Calculated properties

rev-vdW-DF2 run on reaction Co(tmeda)* → Co(CH3N(CH3)CH2CHN(CH3)CH3)* + H* on Al/Co-terminated CoAl(110), tmeda: tetramethylethylenediamine (remark: this method missed its lab check; the barrier may be too low, as DFT didn't follow the whole path) finished: activation energy (E_a) relative to the adsorbed reactant state = 0.99 eV
r²SCAN+rVV10//rev-vdW-DF2 run on the reaction MoCl* + H* → Mo* + HCl* on Si-terminated Mo3Si(110) (remark: the same calculation in rev-vdW-DF2 missed its lab check) finished: E_a relative to separately adsorbed reactants = 1.92 eV
r²SCAN run on near-interface regular Zn–O bond, a-HfO2 on a-InGaZnO4, 0.4 Å into the amorphous HfO2 from interface 1, total charge 0, reaction: among the atoms of Zn-O + HF, a step that breaks Ga-O, Ga-O, Zn-O, Zn-O, O-H, Hf-O and Hf-O and forms Zn-O, O-H and Hf-O (remark: one path at one site in one model; a more direct path may be much lower; more than one step, with one saddle converged; not checked against measurements) finished: transition-state energy relative to the isolated neutral site and gas-phase HF = 0.60 eV
ωB97M-V/SMD//B3LYP-D4 run on Si-Sn bond-breaking step in wet etching of SiGeSn (modeled by the SiF3-SnH3 cluster) by liquid water, associative mechanism, in pure water, 3 extra water molecules treated explicitly (remark: this method missed its lab check) finished: ΔG of the reactant complex vs. separated reactants (25 °C) = 22.1 kJ mol⁻¹, activation free energy from the separated reactants to the first transition state (Si–O bond formation) at 25 °C = 28.6 kJ mol⁻¹, relative free energy ΔG of the adduct IM1 at 25 °C (separated reactants taken as zero) = 19.8 kJ mol⁻¹, relative Gibbs energy of the adduct INT2 (25 °C, separated reactants as zero) = 18.6 kJ mol⁻¹, Gibbs energy ΔG of the Si–Sn bond-breaking transition state TS3 at 25 °C referenced to infinitely separated reactants = 55.2 kJ mol⁻¹, Gibbs free energy of intermediate 3 (bond cleaved, new group on the central atom) relative to the separated reactants at 25 °C = 33.8 kJ mol⁻¹
r²SCAN run on ordered In0.125Al0.875N (space group No. 8), B atom occupying an Al lattice site (B_Al), atomically ordered alloy, substitution at the 4b Wyckoff site, 4 neighbouring N atoms, average site–N distance 1.89 Å finished: B–N nearest-neighbour bond length for charge +1 = 1.50 angstrom, displacement of B from the lattice site in charge state +1 = 0.55 angstrom
RPBE run on bare ZrN(100) (remark: the program warned about an electronic state) finished: E_vac − E_F = 2.2 eV
HSE06 on r²SCAN+rVV10 geometries run on Fe-substituted m-phase HfO2 (P21/c) with a Fe cation fraction of 12.5% and a compensating O-vacancy fraction of 3.12%, σ = 0, single SQS configuration, Hf28Fe4O62 (remark: not checked against measurements) finished: calculated E_g (counting any defect levels) = 3.7 eV
RPBE//rev-vdW-DF2 run on surface reaction NbI2_ads + H_ads → NbI_ads + HI_ads on Si-terminated NbSi2(10-12) (remark: this method puts whole depositions too far uphill; the surface itself rearranges) finished: energy of reaction with all species adsorbed separately = 1.25 eV
PBE0-D3(BJ)//ωB97X-D3(BJ) run on dissociation of an isolated TaFCl4 molecule into TaFCl3 and Cl⁻ upon capture of a free electron (remark: not checked against measurements) finished: minimum energy thermochemically required for the reaction at 0 K = 0.31 eV
HSE06 ΔSCF run on 4H-SiC with SiO2 films on its polar faces, Si atom (bonded to 2 O at 1.64 Å and 2 C at 1.88 to 1.91 Å; bonded to the added C; 1.2 Å into the amorphous SiO2 from the interface at the C face (000-1) of 4H-SiC) at interstitial C (charge 0; 2.2 Å into the amorphous SiO2 from the interface at the C face (000-1) of 4H-SiC) in a stack (remark: atoms' shifts narrowly missed their lab check; one small model of the interface; atoms move off their sites; the frozen core made Si's shifts 12% too large in test molecules; includes this model's interface dipole) finished: Si 2p XPS peak shift toward higher binding energy relative to the mean line inside defect-free 4H-SiC = 1.19 eV
LAK on r²SCAN geometries run on 4H-SiC (P63mc) with a substitutional As concentration of 1.0×10²¹/cm³ (2.08% of Si lattice sites), ordered array of neutral impurities on quasi-cubic (k) sites, 4 nearest-neighbor C, pure host's r2SCAN lattice, local symmetry 3m, spin-orbit coupling neglected (remark: the same calculation in HSE06 missed its lab check; another form is close in energy, and other methods may prefer it) finished: calculated energy gap change due to doping, between the band edges of host character = -0.039 eV
r²SCAN-D4/SMD//B3LYP-D4 run on aqueous reaction of HF with the hydrogen-terminated Si10 cage that cleaves the SiH(OH)-Si bond at an edge site representing the (100) surface, 3 additional explicit water molecules, 1 M etchant, associative mechanism (remark: this method missed its lab check) finished: Gibbs energy of activation at 25 °C taken as the largest increase from the reactants or any preceding minimum = 69.0 kJ mol⁻¹, log₁₀(k_TST/s⁻¹) per bond (25 °C, [etchant] = 1 M) = 0.7
LAK + Landauer transport run on N at the Σ3 (112)[1-10] coherent twin boundary in bcc Mo, at interstitial sites, 2.74 atoms nm⁻² of solute (remark: the same calculation in r2SCAN missed its lab check on pure metals' clean boundaries) finished: Δγ_GB (specific resistance change from the clean GB) = 0.178 fΩ m², specific resistance = 0.844 fΩ m², mean electron reflection probability = 49.3 %, Landauer G/A = 0.5845 ×10¹⁵ S/m²
PBE0-D3(BJ)//ωB97X-D3(BJ) run on gas-phase dissociative electron attachment e⁻ + MoCl(PMe3)2 → Mo(PMe3)2⁻ + Cl (remark: not checked against measurements; a ground state's spin is unsure) finished: minimum energy thermochemically required for the reaction at 0 K = 5.03 eV
rev-vdW-DF2 on r²SCAN+rVV10 geometries run on Si32C16O48H32 supercell representing OSG (SiCOH) with one CH2 bridge per three oxygen bridges, reaction Si-O + H2O → Si-OH + H-O of one molecule with one Si-O bond, scission of a representative 1.64 Å bond, with 2 O and 2 C around the attacked silicon and 2 Si subtending 131° at the leaving oxygen (remark: barely checked against measurements; the glass is a bond-switching model; probably about 0.2 eV too low, to judge by coupled cluster on molecules; the highest of 2 saddles) finished: reaction barrier measured from the free molecule and the empty glass = 1.32 eV, E_a (from the molecule's lowest state next to the bond) = 1.84 eV
PBEsol run on Ti_5 on bare β-Mo2N-type tetragonal W2N(001), lowest in energy among the heaped or upright isomers (remark: the surface is metastable, as it has a lower form) finished: d_min(Ti-Ti) in the cluster = 2.41 angstrom, shortest interatomic distance to N in the surface = 1.94 angstrom, sum of the Bader charges of the cluster atoms = 2.80 e, total Hirshfeld spin moment of the cluster = 0.0 μ_B, cluster adhesion energy referenced to the unrelaxed gas-phase cluster in its supported shape (positive means bound) = 16.35 eV